First-principles data

Al2GeSiTe2 in R3m | HSE06 | calculated minimum direct energy gap: 1.62 eV